formula	symmetry	case	method	remark	result
neutral Be atom interacting with a neutral Kr atom in vacuum	-	lowest electronic state identified	scalar-relativistic r2SCAN	-	energy of the next electron configuration found above the lowest (0.8 Å apart) 0.62 eV; energy of the next electron configuration found above the lowest (1.2 Å apart) 0.92 eV; energy of the next electron configuration found above the lowest (1.3 Å apart) 0.78 eV; energy of the next electron configuration found above the lowest (1.4 Å apart) 0.66 eV; energy of the next electron configuration found above the lowest (1.5 Å apart) 0.58 eV; energy of the next electron configuration found above the lowest (1.6 Å apart) 0.55 eV
Co_3 cluster on the clean TaC(100) surface	-	minimum-energy configuration found, non-reacted with the surface	RPBE	the same calculation in r2SCAN+rVV10 missed its lab check; its magnetic state differs between methods	binding energy per atom against isolated adatoms (positive if bound) 0.69 eV; energy to detach one atom as an isolated adatom 0.90 eV; energy per atom relative to the bulk metal 1.01 eV; binding energy per atom against free atoms (positive if bound) 3.34 eV
surface of dried amorphous SiO2, with exposed Si atoms under strain and 1.4 free OH per square nanometre	-	N atom (in C3H8N; bonded to 2 C, and to Si of the surface) of reacted Hf(NEtMe)4 (split into C6H16HfN2 (on O and Si) and 2 × C3H8N (on Si)), adsorbed at a surface density of 0.69 × 10¹⁴ per cm²	r2SCAN on r2SCAN+rVV10 geometries	one small patch, and a learned potential made the glass; the surface is metastable, as it has a lower form; other products may be lower	Bader charge of N (ground state) -1.58 e; Bader charge of N (with the core hole, counting its charge) -1.33 e; adsorbate's gain of Bader electrons with the core hole (which overstates the charge transfer) 0.13
monoclinic As2Se3	P2_1/c, no. 14	tin substituting for arsenic (SnAs), Wyckoff position 4e, coordinated by 3 Se at 2.42 Å on average	r2SCAN+rVV10	-	distance from the Sn atom to its nearest neighbour, Se (charge +1) 2.53 Å; displacement of the Sn atom from the lattice site (charge +1) 0.38 Å; distance from the Sn atom to its nearest neighbour, Se (charge 0) 2.62 Å; displacement of the Sn atom from the lattice site (charge 0) 0.11 Å; distance from the Sn atom to its nearest neighbour, Se (charge -1) 2.69 Å; displacement of the Sn atom from the lattice site (charge -1) 0.34 Å
Si	-	vacancy next to a vacancy (VSi–VSi), charge -1, spin 1/2, about Cs symmetry, nucleus: Si with 3 Si at 2.36 to 2.40 Å, 3.58 Å from the atom with the most spin, mean of 2 alike	r2SCAN on HSE06 geometries	the ground state is unsure; may not be the lowest state of this charge; may be spin-contaminated; not the lowest state that a search found	net spin on the atom (in its Voronoi cell) 0.216 electrons
Ru(0001) slab with an ordered (2×2) overlayer of O adatoms in threefold hcp positions (¼ monolayer)	-	C atom (bonded to N and 3 C) of intact adsorbed tBuNH2, adsorbed at a surface density of 0.99 × 10¹⁴ per cm²	RPBE ΔSCF on r2SCAN+rVV10 geometries	its lab check passed, but had no case like this; the hole is probably overscreened in this small cell	core-level C 1s binding energy (from the Fermi level, calibrated to one measured line) 286.08 eV
O2 adsorbed on Ir(111) precovered with 3.1 acac per nm²	-	1.61 nm² cell, acac: acetylacetonate	RPBE//rev-vdW-DF2	the same calculation in rev-vdW-DF2 missed its lab check on clean surfaces; the layer rearranges into a lower form than its reference; an adsorbed state may be short-lived; the layer has a lower arrangement that the search missed; the search may have missed a lower arrangement of the layer	adsorption energy (negative if bound) -0.30 eV
amorphous HfO2 with 6.7 OH/nm²	-	reaction O-H* + Hf(NMe2)4 → O-Hf(NMe2)3* + HNMe2 (Hf(NMe2)4 = tetrakis(dimethylamido)hafnium) at a full inhibitor layer of trichloro(propyl)silane (bound by Si(nPr)Cl3 + H* → SiC3H7Cl2* + HCl; 2.5 per nm²), 1.19 nm² supercell, gas pressure 10 Pa	transition-state theory on optB88-vdW//r2SCAN+rVV10	not checked against measurements; a higher saddle may lie on the way; a surface atom is drawn up, over an unknown barrier; an unconfirmed saddle; one patch of a glass that a learned potential made; with estimated vibrations	Arrhenius activation energy of the reaction from the adsorbed state (250 °C) 1.89 eV; log10 of the rate constant of the reaction from the adsorbed state in s⁻¹ (250 °C) -9.6; log10 of the reaction probability per collision (250 °C) -18.5
NaCl-type AlN with Er substituting 41.7% of the cations	-	relaxed lattice parameters and positions (zero stress), one Al28Er20N48 SQS, no configurational averaging	HSE06 on r2SCAN+rVV10 geometries	this method missed its lab check; 4f levels left out	computed band gap (counting any defect levels) 2.5 eV
elementary step SiBrI3* + * → SiBrI2* + I* on C54-TiSi2(111) with Si termination	-	-	rev-vdW-DF2	this method missed its lab check	activation barrier from the adsorbed reactant 0.10 eV; energy of the transition state relative to the gas-phase reactant -0.65 eV
SiBrI* on Si-terminated Mo3Si(110)	-	-	rev-vdW-DF2	some starts fell apart, so it may be short-lived	shortest bond from adsorbate Si to surface Si 2.37 Å; shortest bond from adsorbate Si to surface Mo 2.46 Å; shortest bond from adsorbate I to surface Mo 2.95 Å; Br-Si bond length within the adsorbate 2.26 Å; Si-I bond length within the adsorbate 2.64 Å
AlN	-	oxygen substituting for nitrogen next to an aluminum vacancy (ON–VAl), charge +1, spin 3/2, about Cs symmetry, nucleus: N with 4 Al at 1.89 Å, 2.87 Å from the atom with the most spin, mean of 2 alike	r2SCAN on HSE06 geometries	a state with opposed spins is lower; the ground state is unsure	quadrupole coupling eQVzz/h of ¹⁴N 0.20 MHz; net spin on the atom (in its Voronoi cell) 0.050 electrons
reaction H2O* + Cl* → HCl* + OH* on Rh(111) precovered with 6.0 Cl per nm²	-	slab area 1.01 × 10⁻¹⁴ cm² per cell	harmonic transition-state theory on rev-vdW-DF2	this method missed its lab check on clean surfaces' barriers; the barrier may be too high, as the path starts above the reactants' lowest state	log10 of the forward rate constant in s⁻¹ (200 °C, per site at unit coverages) -0.7; log10 of the forward rate constant in s⁻¹ (300 °C, per site at unit coverages) 1.8; log10 of the forward rate constant in s⁻¹ (400 °C, per site at unit coverages) 3.5; log10 of the backward rate constant in s⁻¹ (300 °C, per site at unit coverages) 12.2
ZnS	F-43m	90° Shockley partial, Burgers vector 1/6⟨112⟩, line along ⟨110⟩, glide plane (111), core structure: glide set, unreconstructed, dipole array with cores 18 Å apart	dielectric-dependent r2SCAN hybrid on r2SCAN geometries	the same calculation in r2SCAN missed its lab check	core energy above that of the lowest structure in r2SCAN (mean of the S and Zn cores) 0.006 eV/Å
InGaZnO4 (amorphous, low density, 5.53 g/cm³)	-	O atom (bonded to 2 In and 2 Zn; to 2 In and 1 Zn without the defect; 3.33 Å from the defect) at an O vacancy (charge +2; the missing O was bonded to 2 In and 1 Ga; nearest metals In at 2.1 Å, In at 2.5 Å, Ga at 2.6 Å, Ga at 3.2 Å and Zn at 3.6 Å)	LAK on r2SCAN geometries	such values missed their lab check; a learned potential made the glass; includes a lasting rearrangement of the glass	quadrupole coupling C_Q of ¹⁷O 2.70 MHz
second transition state in the aqueous oxidation of the Ge-H bond of Ge(GeH3)2F-H (a cluster model of germanium) by peracetic acid	-	3 further explicit waters, etchant at 1 mol/L, multistep oxidation; at this point: Ge-O forms, H-O forms, Ge-H breaks, Ge-O breaks and O-O breaks	ωB97M-V/SMD//B3LYP-D4	probably too high, as this functional overestimates saddles with a long O-O bond	Ge-H Wiberg bond order (bond to the leaving group) 0.67; intrinsic atomic orbital charge on the central Ge 0.63 e; intrinsic atomic orbital charge on the leaving H 0.00 e; Ge-O Wiberg bond order (forming bond) 0.10
Cu4MgY	F-43m, no. 216	-	DFT-r2SCAN	not checked against measurements	ballistic conductance per area (across the (001) plane) 0.528 ×10¹⁵ S/m²; ballistic conductance per area (across the (110) plane) 0.585 ×10¹⁵ S/m²; ballistic conductance per area (across the (111) plane) 0.585 ×10¹⁵ S/m²; ballistic conductance per area (mean over all planes) 0.570 ×10¹⁵ S/m²
amorphous 1:1:2 indium-gallium-zinc oxide	-	O atom (bonded to 2 In, 1 Ga and 1 Zn; 2.84 Å from the defect) at an O vacancy (charge +2; the missing O was bonded to 1 In, 1 Ga and 2 Zn; nearest metals Zn at 2.4 Å, In at 2.5 Å, Zn at 2.7 Å, Zn at 2.9 Å and Ga at 3.0 Å)	LAK on r2SCAN geometries	such values missed their lab check; a learned potential made the glass; includes a lasting rearrangement of the glass; the sign means little, as η is near 1	quadrupole coupling C_Q of ¹⁷O -2.48 MHz
the asymmetric 46.4° grain boundary (12 -11 5)/(16 -3 -5) (Σ29) in CsCl-type RhAl	-	-	DFT-PBEsol	not checked against measurements	grain boundary energy 1.61 J/m²
Si27C18O45H54 model of porous organosilicate glass (SiCOH) with two methyls for every three silicon atoms	-	reaction Si-O + NH3 → Si-NH2 + H-O of one molecule with one Si-O bond, TS, one typical site with d(Si–O) = 1.62 Å and ∠Si–O–Si = 141° before reaction, attacked Si bound to 3 O + 1 C, leaving O to 2 Si	r2SCAN+rVV10	the glass is a bond-switching model	Bader charge of the attacked Si 3.12 e; Bader charge of the leaving O -1.53 e; Bader charge of the molecule's N -1.49 e; Bader charge of the transferred H 0.58 e
uncovered (110) face of molybdenum	-	surface Mo atom (bonded to 10 Mo, and to O of the adsorbate; 0.1 Å above the adsorbate-free surface's top heavy atom) beside the adsorbed product of the step CoCp(CO)2 → Co(C5H5)(CO)* + CO*, adsorbed at a surface density of 0.89 × 10¹⁴ per cm²	r2SCAN+rVV10	the product may have lower forms	shortest bond length Mo-Mo 2.69 Å; longest bond length Mo-Mo 3.18 Å; bond length Mo-O (to the adsorbate) 2.35 Å
gas-phase reaction HfCp2Cl2 + cyclo[OSiH2OSiH2OSiH2] → Hf(OSiH2OSiH2OSiH2Cl)Cp2Cl	-	second reactant: a molecular model of a siloxane ring of three Si; surface modeled: silica	transition-state theory with Eckart tunneling on r2SCAN-D4//ωB97X-D3(BJ)	not checked against measurements	log10 of the rate constant in cm³ molecule⁻¹ s⁻¹ (100 °C, high-pressure limit) -30.6; log10 of the rate constant in cm³ molecule⁻¹ s⁻¹ (200 °C, high-pressure limit) -27.5; log10 of the rate constant in cm³ molecule⁻¹ s⁻¹ (300 °C, high-pressure limit) -25.5; log10 of the rate constant in cm³ molecule⁻¹ s⁻¹ (400 °C, high-pressure limit) -24.0
reaction Co(CO)3(NO)* → Co(CO)3* + NO* on Co/Si-terminated CoSi(100) precovered with 6.8 Cl per nm²	-	slab area 1.17 × 10⁻¹⁴ cm² per cell	rev-vdW-DF2	the surface itself rearranges; the layer rearranges into a higher form than its reference, and a lower one may exist	Co-N distance in the transition state (breaking bond) 3.46 Å; magnitude of the transition state's imaginary frequency (rigid slab) 86 cm-1; net Bader charge on the adsorbate in the transition state -1.92 e; zero-point correction to the forward barrier -0.03 eV
CO on clean Ti(0001)	-	undissociated, 0.84 molecules/nm²	r2SCAN+rVV10	this method missed its lab check; the slab's magnetism is unchecked; the slab's magnetism is probably much exaggerated	adsorption energy (negative if bound) -3.53 eV
slab model of the orthorhombic Pca21 Hf0.5Zr0.5O2 (111) surface (free-standing, 5 cation layers)	-	polar axis c, Hf and Zr in alternate planes, in-plane lattice relaxed, with areas as cut, bare	one-shot HSE06 on r2SCAN+rVV10 orbitals and geometries	this method missed its lab check; the k-mesh can miss a band edge	ionisation energy (from the bulk band edge, polarization's positive face) 6.98 eV; ionisation energy (from the bulk band edge, polarization's negative face) 9.08 eV
macedonite (TiPbO3)	-	silicon interstitial defect (Si_i)	DD-RSH-CAM	a lower state may be missing; this method missed its lab check on levels	zero phonon line (hole capture at charge +3) 2.53 eV; relaxation energy (hole capture at charge +3) 1.01 eV; mean phonon energy (hole capture at charge +3) 56 meV; lower bound on the Huang Rhys factor (hole capture at charge +3) 18.2; classical barrier to nonradiative capture (hole capture at charge +3) 0.56 eV; emission peak if radiative (hole capture at charge +3) 1.51 eV
GaN	-	indium substituting for gallium next to a nitrogen vacancy (InGa–VN), net spin moment: 0 μB for charge +3, 1 μB for charge +2	r2SCAN + one-dimensional multiphonon theory with HSE06 coupling	one charge would lose its carrier to a band; from an extrapolated curve; other routes probably dominate; such values missed their lab check badly, and real capture can be far faster	direct multiphonon capture cross-section at 300 K (electron capture at charge +3) 1.7e-24 cm²
the gas-phase ion-pair formation e⁻ + IrCp(CO)(py) → Ir(CO)(py)⁺ + Cp⁻ + e⁻	-	py: pyridine	PBE0-D3(BJ)//ωB97X-D3(BJ)	not checked against measurements	thermochemical threshold energy at 0 K 8.39 eV
the gas-phase dissociation SiMe2(OMe)⁻ → SiMe2 + OCH3⁻	-	-	ωB97M-V//ωB97X-D3(BJ)	not checked against measurements	dissociation energy at 0 K 3.16 eV
gaseous WH2F	-	name: fluorodihydridotungsten	B2GP-PLYP-D3(BJ)//ωB97X-D3(BJ)	not checked against measurements	vertical ionization energy 8.67 eV; adiabatic ionization energy 8.46 eV; vertical electron affinity 0.51 eV; adiabatic electron affinity 0.97 eV; anion vertical detachment energy 1.66 eV
neutral F atom interacting with a neutral Cr atom in vacuum	-	head-on impact, CM-frame energies, lowest electronic state obtained	scalar-relativistic CCSD(T)	not checked against measurements; less sure, as one determinant describes the pair poorly	distance of closest approach (at 3000 eV) 0.2395 Å
gaseous AlH2(NEt2)	-	name: (diethylamido)dihydridoaluminium	B2GP-PLYP-D3(BJ)//ωB97X-D3(BJ)	not checked against measurements	adiabatic ionization energy 7.90 eV